DFT results

DFT-PBEsol predicts that the band of the O-H stretch of OH bonded to Si (2 modes per cell) at the reacting site after the step O-SiMe3* + WF6 → O-WF5* + SiMe3F (earlier: SiMe3(NMe2) binds at O-H and loses NMe2 as HNMe2) on α-cristobalite SiO$_2$(101) with a single-silanol density of 4.9 nm⁻² (simulation cell of 1.6 nm²) (remark: not checked against measurements; the product may have lower forms; rough, from few k-points) has a sum of the two in-plane components of the infrared intensity per cell of 170 km/mol.
DFT-PBEsol predicts that the band of the symmetric C-H stretch of CH3 bonded to C (one mode per cell) at the reacting site after the step Ge-H* + Hf(NEtMe)4 → Ge-NEtMe* + HfH(NEtMe)3 on H-terminated Ge(100)-(2×1) (one H per dimer atom) (simulation cell of 1.3 nm²) (remark: not checked against measurements; the product may have lower forms) has an infrared band strength per cell for out-of-plane polarisation of 1.6 km/mol.
rev-vdW-DF2 gives the band of the symmetric Si-Cl stretch of Cl bonded to Ru and Si (mixed with the Ru-Si stretch of Si bonded to three Cl and Ru; one mode per cell) at the reacting site after the step SiCl4 → SiCl3* + Cl* on bare Ru(0001) (1.0 nm² cell) (remark: not checked against measurements; the product may have lower forms) an infrared band strength per cell for out-of-plane polarisation of 1.0 km/mol.
rev-vdW-DF2 predicts that the band of the C-O stretch of CO bonded to Mo (the highest in wavenumber of 3 such; one mode per cell) at the reacting site after the step Mo(CO)6 → Mo(CO)5* + CO* on W(110) (clean) (simulation cell of 1.1 nm²) (remark: not checked against measurements; the product may have lower forms) has an infrared band strength per cell for out-of-plane polarisation of 600 km/mol.
DFT-PBEsol predicts that the band of the rock of CH3 bonded to Pt (mixed with the bend of CH bonded to two C and Pt; 6 modes per cell) at the reacting site after the step Pt(MeCp)Me3 → C9H15Pt* + H* (Pt(MeCp)Me3 dissociates at a C-H bond of the ring's methyl) on Ir(111) with a (2×2) O adlayer at quarter-monolayer coverage in fcc hollows (simulation cell of 1.0 nm²) (remark: not checked against measurements; the product may have lower forms) has an infrared band strength per cell for out-of-plane polarisation of 12 km/mol.
rev-vdW-DF2 predicts that the band of the bend of OH bonded to two Al (the 2nd highest in wavenumber of 4 such; 2 modes per cell) at the reacting site before the step Ru(chd)(CO)3 → Ru(chd)(CO)2* + CO (chd = 1,3-cyclohexadiene) on hydroxyl-terminated α-Al$_2$O$_3$(0001) (15.3 μ-OH/nm²) (simulation cell of 1.4 nm²) (remark: not checked against measurements) has an infrared band strength per cell for out-of-plane polarisation of 8.0 km/mol.
r²SCAN+rVV10 predicts that the band of the Si-O stretch of OH bonded to Si (mixed with the bend of OH bonded to Si; motion of the slab's own bonds; the higher in wavenumber of 2 such; one mode per cell) at the reacting site after the step H2O(g) → OH* + H* (at the two atoms of one dimer (bare Si and bare Ge)) on Si (001) (2×1 phase, H-capped elsewhere) (simulation cell of 2.4 nm²) (remark: not checked against measurements; the product may have lower forms) has an infrared band strength per cell for out-of-plane polarisation of 0.4 km/mol.
DFT-PBEsol predicts that the band of the Hf-O stretch of OH bonded to Hf (one mode per cell) at the reacting site before the step O-H* + TiCl4 → O-TiCl3* + HCl on OH-covered monoclinic HfO$_2$($\bar{1}$11) (2.3 terminal OH nm⁻², 2.3 bridging OH nm⁻²) (simulation cell of 1.3 nm²) (remark: not checked against measurements; less sure, as it couples to atoms that were held; rough, from few k-points) has a sum of the two in-plane components of the infrared intensity per cell of 28 km/mol.
DFT-PBEsol predicts that the band of the skeletal bend at CH bonded to two C (mixed with the C-C stretch of CH bonded to two C; the highest in wavenumber of 3 such; 2 modes per cell) at the reacting site after the step N-H* + SiPh(OMe)3 → N-SiPh(OMe)2* + MeOH on β-Si$_3$N$_4$(0001) with NH$_2$ and NH coverages of 6.0 and 6.0 nm⁻² (simulation cell of 1.5 nm²) (remark: not checked against measurements; the product may have lower forms; rough, from few k-points) has a sum of the two in-plane components of the infrared intensity per cell of 4.8 km/mol.
rev-vdW-DF2 gives the band of the Ga-C stretch of CH3 bonded to Ga (one mode per cell) at the reacting site after the step AlMe2* → AlMe* + Me* (earlier: AlMe3 monomer dissociates at its bond to Me) on bare surface of amorphous InGaZnO$_4$ (simulation cell of 1.2 nm²) (remark: not checked against measurements; one small patch, and a learned potential made the glass; the product may have lower forms) an infrared band strength per cell for out-of-plane polarisation of 3.3 km/mol.
DFT-PBEsol gives the band of the Al-C stretch of CH3 bonded to Al (one mode per cell) at the reacting site after the step AlHMe2 → AlMe2* + H* on Mo(110) (clean) (simulation cell of 1.1 nm²) (remark: not checked against measurements; the product may have lower forms) an infrared band strength per cell for out-of-plane polarisation of 12 km/mol.
r²SCAN+rVV10 predicts that the band of the antisymmetric Si-C stretch of CH3 bonded to Si (mixed with the rock of CH3 bonded to Si; one mode per cell) at the reacting site after the step SiMe3(NMe2) → SiMe3* + NMe2* on InAs(110), clean surface (simulation cell of 1.6 nm²) (remark: not checked against measurements; the product may have lower forms) has an infrared band strength per cell for out-of-plane polarisation of 0.6 km/mol.
r²SCAN+rVV10 predicts that the band of the antisymmetric C-H stretch of CH3 bonded to two Rh (one mode per cell) at the reacting site after the step AlMe3 → AlMe2* + Me* on Rh(111) (clean) (simulation cell of 1.0 nm²) (remark: not checked against measurements; the product may have lower forms) has an infrared band strength per cell for out-of-plane polarisation of 0.1 km/mol.